Computed values

[DFT (r2SCAN)] tetragonal Ni7GaBi2As2 (space group I4/mmm): electrons per atom (filled shells, As 4p) = 3.7, band centre from the Fermi level (filled shells, As 4p) = -3.79 eV
[DFT (r2SCAN)] orthorhombic HfTi2IrAu2Al3 (space group Amm2): electrons per atom (filled shells, Au 5d) = 9.5, band centre from the Fermi level (filled shells, Au 5d) = -5.78 eV, electrons per atom (filled shells, Al 3p) = 2.5, band centre from the Fermi level (filled shells, Al 3p) = -3.52 eV
[r2SCAN+rVV10] monoclinic Sr3ScZr2As6 (space group C2/m): electrons per atom (filled shells, Sc 3d) = 1.7, electrons per atom (filled shells, Zr 4d) = 2.7, electrons per atom (filled shells, As 4s) = 1.7, band centre from the Fermi level (filled shells, As 4s) = -9.88 eV, electrons per atom (filled shells, As 4p) = 4.2, band centre from the Fermi level (filled shells, As 4p) = -1.80 eV
[DFT (r2SCAN)] Ca11Mg9Zn4 (space group Cmmm): electrons per atom (filled shells, Zn 3d) = 10, band centre from the Fermi level (filled shells, Zn 3d) = -7.28 eV
[DFT (r2SCAN)] hexagonal Zr6VTe2 (space group P-62m): electrons per atom (filled shells, Te 5p) = 4.2, band centre from the Fermi level (filled shells, Te 5p) = -5.12 eV
[DFT (r2SCAN)] orthorhombic Li4GeO4 (space group Cmcm): electrons per atom (filled shells, Ge 4s) = 0.5, band centre from the valence band top (filled shells, Ge 4s) = -6.05 eV, electrons per atom (filled shells, Ge 4p) = 1.0, band centre from the valence band top (filled shells, Ge 4p) = -3.26 eV, electrons per atom (filled shells, O 2p) = 5.2, band centre from the valence band top (filled shells, O 2p) = -1.58 eV
[r2SCAN+rVV10] Sr2TeSe (space group R3m): electrons per atom (filled shells, Te 5s) = 1.8, band centre from the valence band top (filled shells, Te 5s) = -9.63 eV, electrons per atom (filled shells, Te 5p) = 5.4, band centre from the valence band top (filled shells, Te 5p) = -1.18 eV, electrons per atom (filled shells, Se 4p) = 5.4, band centre from the valence band top (filled shells, Se 4p) = -1.92 eV
[r2SCAN+U+rVV10] triclinic MoCl5 (space group P-1): electrons per atom (filled shells, Mo 4d) = 4.4, electrons per atom (filled shells, Cl 3p) = 5.2, band centre from the valence band top (filled shells, Cl 3p) = -2.49 eV
[DFT (r2SCAN)] tetragonal TaNb14Rh (space group P4/mmm): electrons per atom (filled shells, Ta 5d) = 3.9, band centre from the Fermi level (filled shells, Ta 5d) = -1.71 eV, electrons per atom (filled shells, Nb 4d) = 4.2, band centre from the Fermi level (filled shells, Nb 4d) = -1.72 eV, electrons per atom (filled shells, Rh 4d) = 8.1, band centre from the Fermi level (filled shells, Rh 4d) = -3.04 eV
[DFT (r2SCAN)] hexagonal Y3Ni7B2 (space group P6_3/mmc): electrons per atom (filled shells, Y 4d) = 2.3, band centre from the Fermi level (filled shells, Y 4d) = -2.71 eV, electrons per atom (filled shells, Ni 3d) = 8.8, band centre from the Fermi level (filled shells, Ni 3d) = -2.39 eV, electrons per atom (filled shells, B 2p) = 2.7, band centre from the Fermi level (filled shells, B 2p) = -4.43 eV
[r2SCAN+rVV10] Y8MgS4 (space group I4/m): electrons per atom (filled shells, Y 4d) = 2.1, band centre from the Fermi level (filled shells, Y 4d) = -1.93 eV, electrons per atom (filled shells, S 3p) = 4.6, band centre from the Fermi level (filled shells, S 3p) = -5.02 eV
[r2SCAN+rVV10] monoclinic Ca3Ce2ThP6 (space group C2/m): electrons per atom (filled shells, P 3p) = 4.1, band centre from the valence band top (filled shells, P 3p) = -1.26 eV
[DFT (r2SCAN)] monoclinic BaTiGeO5 (space group C2/c): electrons per atom (filled shells, Ba 5p) = 5.9, band centre from the valence band top (filled shells, Ba 5p) = -9.68 eV, electrons per atom (filled shells, Ti 3d) = 1.9, band centre from the valence band top (filled shells, Ti 3d) = -2.73 eV, electrons per atom (filled shells, Ge 4s) = 0.5, band centre from the valence band top (filled shells, Ge 4s) = -6.72 eV
[DFT (r2SCAN)] tetragonal Sc2ZnSn2 (space group P4/mbm): electrons per atom (filled shells, Sc 3d) = 2.0, band centre from the Fermi level (filled shells, Sc 3d) = -1.75 eV, electrons per atom (filled shells, Zn 3d) = 10, band centre from the Fermi level (filled shells, Zn 3d) = -7.74 eV, electrons per atom (filled shells, Sn 5s) = 1.4, band centre from the Fermi level (filled shells, Sn 5s) = -8.15 eV
[DFT (r2SCAN)] monoclinic La2PdGe (space group P2_1/m): electrons per atom (filled shells, Ge 4s) = 1.4, band centre from the Fermi level (filled shells, Ge 4s) = -8.12 eV, electrons per atom (filled shells, Ge 4p) = 3.0, band centre from the Fermi level (filled shells, Ge 4p) = -1.79 eV
[r2SCAN+rVV10] triclinic C26H18Br4CuN4O2 (space group P-1): electrons per atom (filled shells, N 2p) = 3.9, band centre from the valence band top (filled shells, N 2p) = -5.92 eV, electrons per atom (filled shells, H 1s) = 0.6, band centre from the valence band top (filled shells, H 1s) = -6.63 eV, electrons per atom (filled shells, Cu 3d) = 9.4, band centre from the valence band top (filled shells, Cu 3d) = -3.07 eV
[DFT (r2SCAN)] tetragonal Er2Re3Si5 (space group P4/mnc): electrons per atom (filled shells, Er 5d) = 2.3, band centre from the Fermi level (filled shells, Er 5d) = -3.15 eV, electrons per atom (filled shells, Re 5d) = 6.3, band centre from the Fermi level (filled shells, Re 5d) = -2.89 eV, electrons per atom (filled shells, Si 3p) = 2.8, band centre from the Fermi level (filled shells, Si 3p) = -4.20 eV
[DFT (r2SCAN)] SrTi4N6 (space group Cmcm): electrons per atom (filled shells, Ti 3d) = 2.2, band centre from the valence band top (filled shells, Ti 3d) = -3.09 eV, electrons per atom (filled shells, N 2p) = 4.2, band centre from the valence band top (filled shells, N 2p) = -2.76 eV
[DFT (r2SCAN)] trigonal Ca2MgAg3 (space group P-3m1): electrons per atom (filled shells, Ag 4d) = 9.9, band centre from the Fermi level (filled shells, Ag 4d) = -5.08 eV
[DFT (r2SCAN)] tetragonal Sc5Mg2Rh2Cu (space group P4/mbm): electrons per atom (filled shells, Sc 3d) = 1.9, band centre from the Fermi level (filled shells, Sc 3d) = -1.75 eV, electrons per atom (filled shells, Rh 4d) = 8.5, band centre from the Fermi level (filled shells, Rh 4d) = -2.84 eV, electrons per atom (filled shells, Cu 3d) = 9.7, band centre from the Fermi level (filled shells, Cu 3d) = -3.31 eV
[DFT (r2SCAN)] hexagonal EuLuSi4N7 (space group P6_3mc): electrons per atom (filled shells, Lu 4f) = 14, band centre from the valence band top (filled shells, Lu 4f) = -4.78 eV, electrons per atom (filled shells, Si 3p) = 1.1, band centre from the valence band top (filled shells, Si 3p) = -7.54 eV, electrons per atom (filled shells, N 2p) = 4.4, band centre from the valence band top (filled shells, N 2p) = -5.91 eV
[DFT (r2SCAN)] spinel CuFeRh4S8 (space group F-43m): electrons per atom (filled shells, Cu 3d) = 9.7, band centre from the valence band top (filled shells, Cu 3d) = -2.10 eV, electrons per atom (filled shells, Fe 3d) = 6.3, band centre from the valence band top (filled shells, Fe 3d) = -3.81 eV, electrons per atom (filled shells, Rh 4d) = 7.8, band centre from the valence band top (filled shells, Rh 4d) = -2.70 eV
[DFT (r2SCAN)] monoclinic Ba2Sr3Ca (space group C2/c): electrons per atom (filled shells, Ba 5p) = 6.0, band centre from the Fermi level (filled shells, Ba 5p) = -14.52 eV
[DFT (r2SCAN)] cubic La3Co4Al4 (space group I-43m): electrons per atom (filled shells, La 5d) = 2.4, band centre from the Fermi level (filled shells, La 5d) = -2.12 eV, electrons per atom (filled shells, La 4f) = 0.2, band centre from the Fermi level (filled shells, La 4f) = -1.20 eV, electrons per atom (filled shells, Co 3d) = 7.9, band centre from the Fermi level (filled shells, Co 3d) = -1.80 eV
[DFT (r2SCAN)] Ba2PaZrO6 (space group P4/mmm): electrons per atom (filled shells, Zr 4d) = 1.9, band centre from the Fermi level (filled shells, Zr 4d) = -6.53 eV, electrons per atom (filled shells, O 2p) = 4.9, band centre from the Fermi level (filled shells, O 2p) = -5.79 eV
[r2SCAN+rVV10] Ba7Al4Bi9 (space group Pmmn): electrons per atom (filled shells, Ba 5p) = 6.0, band centre from the Fermi level (filled shells, Ba 5p) = -14.23 eV, electrons per atom (filled shells, Al 3p) = 2.1, electrons per atom (filled shells, Bi 6s) = 1.7, band centre from the Fermi level (filled shells, Bi 6s) = -10.73 eV, electrons per atom (filled shells, Bi 6p) = 4.2
[DFT (r2SCAN)] SmAuAs2 (space group Pnma): electrons per atom (filled shells, Sm 5d) = 2.2, electrons per atom (filled shells, Au 5d) = 9.7, band centre from the Fermi level (filled shells, Au 5d) = -4.58 eV, electrons per atom (filled shells, As 4s) = 1.6, band centre from the Fermi level (filled shells, As 4s) = -10.99 eV, electrons per atom (filled shells, As 4p) = 3.6
[r2SCAN+U] monoclinic SrLaFeSnO6 (space group Pc): electrons per atom (filled shells, Sn 5s) = 0.6, band centre from the valence band top (filled shells, Sn 5s) = -6.68 eV, electrons per atom (filled shells, Sn 5p) = 0.9, band centre from the valence band top (filled shells, Sn 5p) = -3.92 eV, electrons per atom (filled shells, O 2p) = 5.1, band centre from the valence band top (filled shells, O 2p) = -2.12 eV
[r2SCAN+rVV10] C6H22N4OS3Sn (space group P-1): electrons per atom (filled shells, Sn 5p) = 2.0, band centre from the valence band top (filled shells, Sn 5p) = -4.81 eV, electrons per atom (filled shells, C 2p) = 2.9, band centre from the valence band top (filled shells, C 2p) = -5.58 eV, electrons per atom (filled shells, O 2p) = 5.0, band centre from the valence band top (filled shells, O 2p) = -3.80 eV
[r2SCAN+U] ZrVO4 (space group P21/c): electrons per atom (filled shells, Zr 4d) = 1.7, band centre from the valence band top (filled shells, Zr 4d) = -4.29 eV, electrons per atom (filled shells, V 3d) = 2.9, band centre from the valence band top (filled shells, V 3d) = -3.17 eV, electrons per atom (filled shells, O 2p) = 4.9, band centre from the valence band top (filled shells, O 2p) = -3.27 eV
[DFT (r2SCAN)] cubic Sc3PtC (space group Pm-3m): electrons per atom (filled shells, Sc 3d) = 1.7, band centre from the Fermi level (filled shells, Sc 3d) = -2.28 eV, electrons per atom (filled shells, Pt 5d) = 9.1, band centre from the Fermi level (filled shells, Pt 5d) = -2.98 eV, electrons per atom (filled shells, C 2p) = 3.6, band centre from the Fermi level (filled shells, C 2p) = -2.53 eV
[DFT (r2SCAN)] orthorhombic La3Ga3Ge2 (space group Cmcm): electrons per atom (filled shells, La 5d) = 2.1, band centre from the Fermi level (filled shells, La 5d) = -2.04 eV, electrons per atom (filled shells, La 4f) = 0.1, band centre from the Fermi level (filled shells, La 4f) = -1.71 eV, electrons per atom (filled shells, Ga 4s) = 1.1, band centre from the Fermi level (filled shells, Ga 4s) = -6.62 eV